CH(CH₃)CH₂CH₂CH₂CH₂ ring adsorbed on Rh(211); rev-vdW-DF2 (remark: this method missed its lab check on binding energies); harmonic Gibbs free energy of adsorption at 10 Pa and 200 °C: 0.36 eV; harmonic Gibbs free energy of adsorption at 10 Pa and 300 °C: 0.62 eV; harmonic Gibbs free energy of adsorption at 10 Pa and 400 °C: 0.88 eV
Al₂O₃ on Si(001) with an interfacial SiO₂ layer, O atom (bonded to 1 Si at 1.57 Å and 1 Al at 1.71 Å with an angle of 153°; 0.4 Å into the amorphous Al2O3 from the SiO2/Al2O3 interface nearest the channel's upper face) in a stack; PBEsol ΔSCF on HSE06 geometries (remark: atoms' shifts narrowly missed their lab check; one small model of the interface; includes this model's interface dipole); O 1s binding energy minus its mean inside the amorphous SiO₂ on the top side of the channel: -0.41 eV; O 1s ΔBE (initial-state part, ref. mean BE inside a-SiO₂ on the top side of the channel): -0.49 eV; screening contribution to the O 1s binding-energy shift, referenced to the average inside the amorphous SiO₂ on top of the channel: 0.08 eV
wurtzite Al₀.₆₇Sc₀.₃₃N containing 33.3 at.% gallium relative to total cations, zero stress, one Sc₁₆Al₁₆Ga₁₆N₄₈ special quasirandom structure (SQS); DFT (LDA); lattice parameter a: 3.254 Å; unit-cell parameter c: 5.047 Å
reaction [Fe(H₂O)₆]³⁺ + C₂H₈N₂ ⇌ [Fe(C₂H₉N₂)(OH)(H₂O)₄]³⁺ + H₂O in aqueous solution, ligand, in any protonation state: ethylenediamine; r2SCAN-D4/SMD//B3LYP-D4 with no outer waters (remark: the same calculation in ωB97M-V/SMD missed its lab check; the method's mean absolute error on like measurements is 8.8 log units); log K for binding at 25 °C: 20.9
H-covered Ge(001)-2×1 with one Ga atom in place of the first atom's dimer partner, reaction H* + H* → H2(g) (recombinative desorption) at neighbouring atoms of two dimers in one row (Ge-H and Ge-H), no hydrogen adsorbed on gallium, 2.56 nm^2 supercell; r2SCAN+rVV10; zero-point energy difference between transition state and initial state: -0.09 eV; ZPE contribution to the reaction energy, taken to the separated products: -0.13 eV
non-polar orthorhombic Hf₀.₅Zr₀.₅O₂ (space group Pbcn) doped with 9.38 cat.% Ti, zero stress, one Zr₁₅Hf₁₄Ti₃O₆₄ special quasirandom structure (SQS); HSE06 on r2SCAN+rVV10 geometries (remark: not checked against measurements); ΔE relative to the polar Pca2_1 phase: -6.7 meV per formula unit
bare molybdenum(110), reaction MoCp2H2 → MoH(C5H5)2* + H* (MoCp2H2 = bis(cyclopentadienyl)dihydridomolybdenum), in-plane cell area 1.12 nm², pressure of the gas 10 Pa; transition-state theory on optB88-vdW//r2SCAN+rVV10 (remark: r2SCAN+rVV10 missed its lab check on sticking probabilities; a lower path may exist; the adsorbed molecule has a nearly broken bond; the saddle may be that of another motion); activation energy for reaction out of the adsorbed state from the Arrhenius equation at 250 °C: 0.27 eV; log10 of the forward rate constant from the adsorbed state (s⁻¹) at 250 °C: 10.3
hexagonal InP (No. 186), (112̄0) IDB*, image separation of 30 Å; DFT-r2SCAN (remark: not checked against measurements; a shift away from the gap comes only from the repetition); theoretical band gap reduction: -0.031 eV; valence-band offset relative to the perfect crystal (positive when the edge is higher): -0.005 eV; ΔEc relative to the perfect crystal (positive = higher in energy): 0.025 eV
a-InGaZnO₄, In atom (neighbours O at 2.08, 2.14, 2.18, 2.19 and 2.27 Å; H at 1.90 Å; nearest metal Ga at 2.98 Å; 1.9 Å from the defect) at an O vacancy holding two H (charge 0; as two H on metals; the missing O was bonded to 3 In and 1 Zn; nearest metals In at 1.8 Å, Zn at 2.0 Å, In at 2.2 Å, In at 2.6 Å and Ga at 3.5 Å); LAK ΔSCF on r2SCAN geometries (remark: not checked against measurements; a learned potential made the glass; includes a lasting rearrangement of the glass); XPS chemical shift ΔEb of the In 3d level relative to its mean in the defect-free film: -0.13 eV
CH₃C(O)CHC(CH₂)O* → CH₃C(O)CHCCH₂* + O* on Al/Ir-terminated IrAl(110); harmonic transition-state theory on RPBE//rev-vdW-DF2; base-10 logarithm of the forward reaction rate constant in s⁻¹ at 200 °C: 1.2; base-10 logarithm of the forward reaction rate constant in s⁻¹ at 300 °C: 3.3; base-10 logarithm of the forward reaction rate constant in s⁻¹ at 400 °C: 4.8; lg(k_rev/s⁻¹) at 300 °C, site-normalised, unit coverages: 0.5
amorphous indium-gallium oxide (1:2 In:Ga), O atom (neighbours Ga at 1.86 Å (which has 3 O), Ga at 1.89 Å (4 O), Ga at 2.00 Å (4 O); 2.86 Å from the defect) at an O vacancy (charge +1; the missing O was bonded to 1 In and 2 Ga; nearest metals Ga at 1.5 Å, Ga at 2.1 Å, In at 2.2 Å, Ga at 3.4 Å and Ga at 3.4 Å); DFT-r2SCAN (remark: not checked against measurements; a learned potential made the glass; this form is never the stable one in HSE06); isotropic component of the ¹⁷O hyperfine tensor: -33.5 MHz; principal ¹⁷O HFCC (smallest in magnitude): -17.6 MHz; intermediate-magnitude ¹⁷O A-tensor principal component: -18.3 MHz; largest-magnitude ¹⁷O A-tensor principal component: -64.6 MHz
gaseous tetraethylgermane (GeEt4), C atom (bonded to 3 H and C; one of 4 alike), isolated gas-phase molecule; RPBE ΔSCF on r2SCAN+rVV10 geometries; binding energy Eb of the carbon 1s level with respect to the vacuum level on a scale anchored to one measured peak: 290.31 eV; C 1s chemical shift referenced to the carbon atom bonded to 4 H in the free CH₄ molecule: -0.53 eV
gas-phase reaction PH2(hmds) → PH + SiMe3(NHSiMe3), hmds: bis(trimethylsilyl)amido; ωB97M(2)//PBE0-D3(BJ) (remark: not checked against measurements; the products need a change of spin); one-step activation enthalpy at 298 K: 227.2 kJ mol⁻¹
beta-Si3N4 (P63/m), Sn on Si's site, charge -1, spin 1/2, about Cs symmetry, nucleus: Si with 4 N at 1.71 to 1.73 Å, 5.88 Å from the atom with the most spin, mean of 2 alike; DD-PBE0 on HSE06 geometries (remark: this charge is never the stable one); net unpaired spin inside the atomic Voronoi polyhedron: 0.002 electrons
pair of neutral Y and Au atoms in vacuum, lowest electronic state found, relative to the separated-atom limit; scalar-relativistic ωB97M-V (remark: not checked against measurements); E_int at R = 1.4 Å: 41.17 eV; E_int at R = 1.5 Å: 26.37 eV; E_int at R = 1.6 Å: 16.67 eV; E_int at R = 1.8 Å: 5.867 eV; E_int at R = 2 Å: 0.812 eV; E_int at R = 2.2 Å: -1.513 eV
amorphous In-Zn oxide (In:Zn = 1:3), O atom (bonded to 2 In and 2 Zn; to 3 In and 2 Zn without the defect; 2.84 Å from the defect) at an O vacancy holding one H (charge -1; as H on metal; the missing O was bonded to 1 In and 3 Zn; nearest metals Zn at 2.0 Å, Zn at 2.1 Å, Zn at 2.4 Å, In at 2.5 Å and Zn at 3.1 Å); DFT-r2SCAN (remark: such values missed their lab check; a learned potential made the glass; it may ionize in a larger cell; metals trap two of the electrons, and in HSE06 such forms are almost never as stable as charge +1; includes a lasting rearrangement of the glass); ¹⁷O NMR quadrupolar coupling parameter C_Q: 1.59 MHz; quadrupolar asymmetry parameter ηQ: 0.39
the reaction SiF2I* → SiF2* + I* on Ni/Si-terminated NiSi(111); harmonic transition-state theory on rev-vdW-DF2 (remark: this method missed its lab check on barriers); base-10 logarithm of the forward reaction rate constant in s⁻¹ at 200 °C: 10.6; base-10 logarithm of the forward reaction rate constant in s⁻¹ at 300 °C: 10.9; base-10 logarithm of the forward reaction rate constant in s⁻¹ at 400 °C: 11.2; lg(k_rev/s⁻¹) at 300 °C, site-normalised, unit coverages: 6.5
reaction [Ge(HO₂)(OH)₄]⁻ + H₂O₂ ⇌ [Ge(HO₂)₂(OH)₃]⁻ + H₂O in aqueous solution, ligand, in any protonation state: peroxide; ωB97M-V/SMD//B3LYP-D4 with 12 explicit outer waters plus a DLPNO-CCSD(T) correction found without them (remark: not checked against measurements, and ωB97M-V/SMD's mean absolute error on binding constants is 1.8 log units); log K at 25 °C: 1.5
clean (1̄11) face of ZrO₂ in the monoclinic phase, S atom (bonded to H and C, and to Zr of the surface; donating an H bond to O) of intact adsorbed EtSH, coverage 0.75 × 10¹⁴ cm⁻²; r2SCAN on r2SCAN+rVV10 geometries; Bader charge on S in the ground state: -0.19 e; S Bader charge (core-hole state, incl. hole charge): -0.14 e; Bader electron gain ΔN of the adsorbate in response to core ionization (overestimates the transferred charge): 0.23
pseudomorphic Co on bare TaC(100), 1 monolayer; r2SCAN+rVV10; work function: 4.26 eV; d_min(first layer–C_sub): 1.83 Å; Bader charge q per atom, first atomic layer: 0.01 e; surface-layer spin moment per atom, magnitude, from Hirshfeld analysis: 1.81 μ_B; Ed − EF of the surface layer: -1.30 eV
the gas-phase ion-pair formation e⁻ + Ti(allyl)Cl3 → TiCl3⁻ + allyl⁺ + e⁻; B2GP-PLYP-D3(BJ)//ωB97X-D3(BJ) (remark: not checked against measurements); thermochemical reaction threshold ΔE(0 K): 8.01 eV
cubic Al₂Au (No. 225), C interstitial defect, ground-state configuration, C adjacent to 4 Al and 1 Au; DFT-r2SCAN; d_min(C-Al): 2.05 Å; d_min(C-Au): 2.09 Å; C offset from the nearest ideal Au position: 1.42 Å
scandium-doped HfO₂, monoclinic P21/c polymorph, 6.25% cation-site substitution, 1.56% of O sites vacant as compensation, zero stress, one Hf₃₀Sc₂O₆₃ special quasirandom structure (SQS); r2SCAN+rVV10; mean static relative permittivity at constant strain: 17.1; smallest principal static relative permittivity, strain-clamped: 14.3; intermediate principal component of the static permittivity tensor (clamped): 17.7; highest principal static relative permittivity at constant strain: 19.1
cubic W (No. 229), He interstitial at the 1/2⟨111⟩ screw dislocation, b = 1/2⟨111⟩, ξ ∥ ⟨111⟩, defect repeated periodically every 8.2 Å along the line; DFT-PBEsol (remark: the same calculation in r2SCAN missed its lab check); defect–dislocation interaction energy, with attraction counted as positive: 1.36 eV